{"formula": "gaseous CuCl(PMe3)⁺", "case": "doublet, cation of: chloro(trimethylphosphine)copper", "xc": "ωB97X-D3(BJ)", "distance between Cu and Cl [Å]": 2.075, "distance between Cu and P [Å]": 2.239, "Cl–Cu–P angle [°]": 104}
{"formula": "gaseous CuCl(C2H4)⁻", "case": "doublet, anion of: chloro(ethylene)copper", "xc": "ωB97X-D3(BJ)", "distance between Cu and Cl [Å]": 2.177, "shortest Cu–C bond length (central atom to ligand) [Å]": 1.972, "longest Cu(center)–C(ligand) distance [Å]": 2.523, "C2H4-Cu-Cl angle [degrees]": 157}
{"formula": "TS of the ligand exchange CuCl(g) + AlH(CH3)2(g) → CuH(g) + Al(CH3)2Cl(g)", "case": "elementary reaction 1 of 2 in the spin-singlet route", "xc": "ωB97X-D3(BJ)", "Cu–Cl distance (bond broken in the reaction) [Å]": 2.30, "bond order (Mayer) of the Cu–Cl bond broken on going from reactants to products": 0.52, "Al–H distance (bond broken in the reaction) [Å]": 1.63, "bond order (Mayer) of the Al–H bond broken on going from reactants to products": 0.88, "distance between the Cu and H atoms that become bonded in the reaction [Å]": 2.40, "Mayer bond order (MBO) of the Cu–H bond created during the reaction": 0.06}
{"formula": "gaseous CuCl(NH3)⁺", "case": "doublet, cation of: amminechlorocopper", "xc": "ωB97X-D3(BJ)", "distance between Cu and Cl [Å]": 2.046, "distance between Cu and N [Å]": 1.959, "Cl–Cu–N angle [°]": 161}
{"formula": "gaseous CuCl(PH3)⁺", "case": "doublet, cation of: chloro(phosphine)copper", "xc": "ωB97X-D3(BJ)", "distance between Cu and Cl [Å]": 2.065, "distance between Cu and P [Å]": 2.276, "Cl–Cu–P angle [°]": 152}
{"formula": "reactant complex of the gas-phase abstraction CuCl + SiH3 → Cu + SiH3Cl", "case": "multiplicity: doublet", "xc": "ωB97X-D3(BJ)", "Cu–Cl distance (bond broken in the reaction) [Å]": 2.10, "bond order (Mayer) of the Cu–Cl bond broken on going from reactants to products": 0.95, "distance between the Si and Cl atoms that become bonded in the reaction [Å]": 3.87, "Mayer bond order (MBO) of the Si–Cl bond created during the reaction": 0.09}
{"formula": "gaseous CuCl(PH3)⁻", "case": "doublet, anion of: chloro(phosphine)copper", "xc": "ωB97X-D3(BJ)", "distance between Cu and Cl [Å]": 2.182, "distance between Cu and P [Å]": 2.232, "Cl–Cu–P angle [°]": 161}
{"formula": "CuCl···SiF2 reactant complex on the gas-phase insertion pathway to Cu(SiClF2)", "case": "2S+1 = 1", "xc": "ωB97X-D3(BJ)", "Cu–Cl distance (bond broken in the reaction) [Å]": 2.09, "bond order (Mayer) of the Cu–Cl bond broken on going from reactants to products": 1.01, "distance between the Cu and Si atoms that become bonded in the reaction [Å]": 2.17, "Mayer bond order (MBO) of the Cu–Si bond created during the reaction": 1.01, "distance between the Si and Cl atoms that become bonded in the reaction [Å]": 4.26, "Mayer bond order (MBO) of the Si–Cl bond created during the reaction": 0.07}
{"formula": "post-reaction complex for the gas-phase silyl transfer CuCl + Si2Cl6 → Cu(SiCl3) + SiCl4", "case": "2S+1 = 1", "xc": "ωB97X-D3(BJ)", "Cu–Cl distance (bond broken in the reaction) [Å]": 3.28, "bond order (Mayer) of the Cu–Cl bond broken on going from reactants to products": 0.02, "length of the Si-Si bond cleaved in the reaction [Å]": 4.58, "Mayer bond order of the Si-Si bond cleaved in the reaction": 0.00, "distance between the Cu and Si atoms that become bonded in the reaction [Å]": 2.24, "Mayer bond order (MBO) of the Cu–Si bond created during the reaction": 1.00}
{"formula": "TS(CuCl + SiH4 → Cu(SiH3) + HCl, gas-phase silylation)", "case": "S = 0 pathway", "xc": "ωB97X-D3(BJ)", "d(Cu–Cl) of the breaking bond [Å]": 2.27, "Mayer bond index of the breaking Cu···Cl bond": 0.61, "d(H–Si) of the breaking bond [Å]": 2.14, "Mayer bond index of the breaking H···Si bond": 0.22, "forming Cu–Si bond length [Å]": 2.32, "Mayer's bond order for the nascent copper-silicon bond": 0.79}
{"formula": "gaseous CuCl(C2H4)", "case": "name: chloro(ethylene)copper", "xc": "ωB97X-D3(BJ)", "distance between Cu and Cl [Å]": 2.095, "distance between the central Cu atom and a coordinating C atom [Å]": 2.062, "C2H4-Cu-Cl angle [degrees]": 180}
{"formula": "CuCl + SiH2 → Cu(SiH2Cl) (insertion, gas phase)", "xc": "ωB97X-D3(BJ)", "R_Cu–Cl (reacting bond in reactant 1) [Å]": 2.08, "Mayer's bond order for the reacting copper-chlorine bond in the first-listed reactant": 0.94, "Cu partial charge in the first reactant (Hirshfeld scheme) [e]": 0.42}
{"formula": "gas-phase adduct of CuCl with N2H4 preceding protonolysis to Cu(NH2NH) and HCl", "case": "2S+1 = 1", "xc": "ωB97X-D3(BJ)", "Cu–Cl distance (bond broken in the reaction) [Å]": 2.09, "bond order (Mayer) of the Cu–Cl bond broken on going from reactants to products": 0.97, "H–N distance (bond broken in the reaction) [Å]": 1.02, "bond order (Mayer) of the H–N bond broken on going from reactants to products": 0.96, "distance between the Cu and N atoms that become bonded in the reaction [Å]": 1.96, "Mayer bond order (MBO) of the Cu–N bond created during the reaction": 0.53}
{"formula": "gas-phase protolysis CuCl + CH3CH(CH3)OH → Cu(CH3CH(CH3)O) + HCl", "xc": "ωB97X-D3(BJ)", "R_Cu–Cl (reacting bond in reactant 1) [Å]": 2.08, "Mayer's bond order for the reacting copper-chlorine bond in the first-listed reactant": 0.94, "Cu partial charge in the first reactant (Hirshfeld scheme) [e]": 0.42, "length of the reacting H–O bond in the second reactant [Å]": 0.96, "Mayer bond order in reactant 2 of the H–O bond involved in the reaction": 0.98}
{"formula": "complex between the products CuI and HCl of the gas-phase CuCl + HI protolysis", "case": "2S+1 = 1", "xc": "ωB97X-D3(BJ)", "Cu–Cl distance (bond broken in the reaction) [Å]": 2.26, "bond order (Mayer) of the Cu–Cl bond broken on going from reactants to products": 0.45, "H–I distance (bond broken in the reaction) [Å]": 4.96, "bond order (Mayer) of the H–I bond broken on going from reactants to products": 0.00, "distance between the Cu and I atoms that become bonded in the reaction [Å]": 2.37, "Mayer bond order (MBO) of the Cu–I bond created during the reaction": 1.01}
{"formula": "gaseous CuCl(vtms)", "case": "name: chloro(vinyltrimethylsilane)copper", "xc": "ωB97X-D3(BJ)", "distance between Cu and Cl [Å]": 2.099, "shortest Cu–C bond length (central atom to ligand) [Å]": 2.051, "longest Cu(center)–C(ligand) distance [Å]": 2.077, "Cl-Cu-vtms angle [degrees]": 175}
{"formula": "the gas-phase ligand exchange CuCl + Al(C2H5)3 → Cu(C2H5) + Al(C2H5)2Cl", "xc": "ωB97X-D3(BJ)", "R_Cu–Cl (reacting bond in reactant 1) [Å]": 2.08, "Mayer's bond order for the reacting copper-chlorine bond in the first-listed reactant": 0.94, "Cu partial charge in the first reactant (Hirshfeld scheme) [e]": 0.42, "length of the reacting Al–C bond in the second reactant [Å]": 1.96, "Mayer bond order in reactant 2 of the Al–C bond involved in the reaction": 1.03, "Hirshfeld (stockholder) charge of aluminum in the second reactant [e]": 0.57}